Task: estimate the HSE06 result for Sn3Ge19Si4 (space group P1).
Answer: calculated least direct gap 1.21 eV and calculated band gap with spin-orbit coupling 1.12 eV

Q: What does r2SCAN give for Li₂NaBO₃ (space group P2₁/m)?
A: The net magnetic moment is 0.00 μB per atom.